Simulation summary

formula	symmetry	case	functional	remark	result
the aqueous cleavage of the B-O bond of B(OH)F-OSi(OH)3 (a cluster model of borosilicate glass) by water (helped by H3PO4)	-	3 further explicit waters, etchant at 1 mol/L, associative path	LC-ωPBE-D3(BJ)/SMD//B3LYP-D4	this method missed its lab check; no saddle was found, so a constrained structure stands in for it	ΔG(TS4) vs. separated reactants (B–O cleavage, 25 °C) 39.8 kJ/mol
Ti₂AlN (titanium aluminum nitride)	P6₃/mmc, hexagonal	Ta diffusion via vacancies, substitutional on the Al site, paired with V_Al	DFT (r2SCAN)	not checked against measurements	Eb(solute–vacancy), with Eb > 0 for attraction 0.03 eV
gaseous BMe2(CH2SiMe3)	-	name: dimethyl(trimethylsilylmethyl)borane	ωB97M-V//ωB97X-D3(BJ)	-	energy of the optimised cation relative to the vertically ionised molecule -0.84 eV
an O vacancy in amorphous In-Ga-Zn oxide (In:Ga:Zn = 1:2:1)	-	-	hybrid DFT (HSE06)	a learned potential made the glass; not checked against measurements; the RPA puts such levels lower in energy	SD of the (+2/0) CTL over sites 0.41 eV; standard deviation among sites of the charge-state transition level (+2/0), after any energetically downhill hop in either charge state 0.30 eV
gaseous AsH(OMe)	-	name: hydrido(methoxo)arsenic	binary-encounter-Bethe (BEB) theory on G0W0 levels//ωB97X-D3(BJ)	not checked against measurements	electron-impact TICS at 10 eV 0.217 Å²; electron-impact TICS at 12 eV 0.623 Å²; electron-impact TICS at 15 eV 1.73 Å²; electron-impact TICS at 20 eV 3.71 Å²; electron-impact TICS at 30 eV 6.57 Å²; electron-impact TICS at 50 eV 8.77 Å²
a shorted capacitor of wurtzite Al0.86B0.14N (0001) between N-ended TiN(111) electrodes	-	8 cation planes thick, ordered alloy with zigzag chains of the rarer cation, rock-salt TiN strained to fit the film, single domain	r²SCAN+rVV10	this method missed its lab check; an electrode reconstructed; an interface reacted; includes any change in the interface's bonding	change in electron Schottky barrier height on polarization reversal (P away from minus toward the electrode) 0.03 eV; effective charge-screening length l_eff 0.001 Å
amorphous In-Ga-O with In:Ga = 3:1	-	O atom (bonded to 4 In; 3.34 Å from the defect) at an O vacancy (charge +2; the missing O was bonded to 3 In and 1 Ga; nearest metals In at 2.1 Å, Ga at 2.4 Å, In at 2.5 Å, In at 2.7 Å and Ga at 3.3 Å)	HSE06 on r²SCAN geometries	such values missed their lab check; a learned potential made the glass	NQCC C_Q for ¹⁷O -2.49 MHz
amorphous In-Ga-O with In:Ga = 2:1	-	O atom (bonded to 3 In and 1 Ga; 2.90 Å from the defect) at interstitial H (charge -1; as H on metal; nearest metals In at 1.9 Å, In at 1.9 Å, Ga at 2.3 Å, In at 3.2 Å and Ga at 3.3 Å)	HSE06 on r²SCAN geometries	such values missed their lab check; a learned potential made the glass; usually not the lowest form at this charge	NQCC C_Q for ¹⁷O 1.95 MHz